crystal	space group	theory	remark	energy of mixing from InGaSe2 and InGaS2 in the I4/mcm structure [meV/atom]
In2Ga2SeS3	Fmm2	SCAN+rVV10	doubtful: it includes the strain energy of another functional's geometry	3.466